{"compound": "amorphous InGaZnO_x (In/Ga/Zn molar ratio 1/4/1)", "system": "O atom (bonded to 3 Ga; 2.01 Å from the defect) at interstitial H (charge +1; as a hydroxyl; nearest metals Ga at 2.3 Å, Ga at 2.6 Å, In at 2.7 Å, Zn at 3.0 Å and Ga at 3.2 Å)", "method": "LAK on r2SCAN geometries", "remark": "such values missed their lab check; a learned potential made the glass", "quadrupole coupling C_Q of ¹⁷O [MHz]": 4.43}
{"compound": "amorphous oxide of In and Ga in the atomic ratio 1:2", "system": "O atom (bonded to 1 In and 2 Ga at 1.90 to 2.10 Å), melt-quench model no. 4, without defects", "method": "r²SCAN", "remark": "such values missed their lab check; a learned potential made the glass", "quadrupole coupling C_Q of ¹⁷O [MHz]": 5.33, "field-gradient asymmetry η": 0.72}